## ethylenediamine-assisted hydrolysis of the Si–O bond in Si(OH)3-OSi(OH)3 (SiO2 cluster model) in aqueous solution, with 3 extra explicit water molecules and 1 M etchant, via an associative route
PBE0-D3(BJ)/SMD//B3LYP-D4 results
remark: this method missed its lab check; the change with temperature is unreliable
log10 of the Eyring rate constant per bond (s⁻¹) at 80 °C and 1 M etchant: 5.0

## Si–Sn bond oxidation in SiH3-SnH3 (SiGeSn model cluster) by aqueous HO2⁻, microsolvated by 3 additional H2O, c(etchant) = 1 mol/L, oxidation in multiple steps
DLPNO-CCSD(T)/CBS//B3LYP-D4 plus ωB97M-V/SMD solvation results
remark: this method missed its lab check; the change with temperature is unreliable
log10 of the Eyring rate constant per bond (s⁻¹) at 80 °C and 1 M etchant: 6.3

## Ga–O bond scission in Ga(OH)2(H2O)–OIn(OH)2(H2O) (cluster model of In-, Ga-, Zn- or Sn-based oxides like IGZO or ITO) by H3PO4 in water, 3 extra explicit H2O, [etchant] = 1 M, incoming ligand coordinates to the metal first
PBE0-D3(BJ)/SMD//B3LYP-D4 results
remark: this method missed its lab check; the change with temperature is unreliable; the metal has fewer neighbors than in many solids, so may react far more easily than its film; the metal may hold too few waters; ωB97M-V's barriers on metals are below measured ones; forms with a further bridge, which can be much lower, were left out
log10 of the Eyring rate constant per bond (s⁻¹) at 80 °C and 1 M etchant: 5.2
log10 of the Eyring rate constant per bond (s⁻¹) at 160 °C and 1 M etchant: 6.6

## the aqueous cleavage of the Si-O bond of SiH3-OSiH3 (a cluster model of hydrogen silsesquioxane) by HF, 3 further explicit waters, etchant at 1 mol/L, associative path
PBE0-D3(BJ)/SMD//B3LYP-D4 results
remark: this method missed its lab check; the change with temperature is unreliable
log10 of the Eyring rate constant per bond (s⁻¹) at 80 °C and 1 M etchant: 3.9

## the aqueous cleavage of the Si-C bond of SiF3-CH2SiH3 (a cluster model of SiC or SiCO) by OH⁻, 3 further explicit waters, etchant at 1 mol/L, associative path
PBE0-D3(BJ)/SMD//B3LYP-D4 results
remark: this method missed its lab check; the change with temperature is unreliable
log10 of the Eyring rate constant per bond (s⁻¹) at 80 °C and 1 M etchant: -7.0

## wet-etch step in which aqueous F⁻ with NH4⁺ cleaves the Si-Si bond of Si(SiH3)(OH)2-SiH3 (cluster model of Si), 1 M pre-complexed etchant, +3 explicit H2O, associative route
ωB97M-V/C-PCM//B3LYP-D4 results
remark: this method missed its lab check; the change with temperature is unreliable
per-bond log10 TST rate (rate in s⁻¹) for 1 M preassociated etchant at T = 80 °C: 5.7

## the aqueous cleavage of the Mo-O bond of MoO2(OH)-OMoO2OH (a cluster model of MoO3) by HF, 3 further explicit waters, etchant at 1 mol/L, a path on which the metal first binds the new group
PBE0-D3(BJ)/SMD//B3LYP-D4 results
remark: this method missed its lab check; the change with temperature is unreliable; the metal has fewer neighbors than in many solids, so may react far more easily than its film; the metal may hold too few waters; ωB97M-V's barriers on metals are below measured ones; forms with a further bridge, which can be much lower, were left out
log10 of the Eyring rate constant per bond (s⁻¹) at 80 °C and 1 M etchant: 6.4

## aqueous Si-O scission with OH⁻ as the etching species (Si(OH)2F-OSi(OH)3 cluster for SiO2), no further explicit waters, etchant at 1 mol/L, associative path
PBE0-D3(BJ)/SMD//B3LYP-D4 results
remark: this method missed its lab check; the change with temperature is unreliable; with so few waters the separated reactants lie too high, so the etchant seems too reactive
log10 of the Eyring rate constant per bond (s⁻¹) at 80 °C and 1 M etchant: 7.2